DFT results

With mBEEF, we obtain for the intermetallic Mg₄ZrAg₅ (1 1 0) surface (No. 123) (9.0 Å film) a work function φ of 4.1 eV.
With DFT (r2SCAN), we obtain for ordered Cd₀.₂₅Hg₀.₇₅Se (No. 215) an a-axis length of 6.180 Å, a crystal density of 7.247 g/cm³, a mean nearest-neighbour (NN) spacing of 2.669 Å and a mean interatomic distance between selenium and its 4 nearest neighbouring atoms of 2.676 Å.
Calculations on intermetallic LaYSn₂ (No. 6) with DFT (r2SCAN) yield a S-wave velocity of the polycrystalline material of 2.272 km s⁻¹ and a Debye temperature ΘD from the average sound velocity of 242.5 K.
With r2SCAN+D3(BJ), we obtain for Ga₃BP₄ (No. 25) a calculated VBM–CBM gap of 1.2 eV.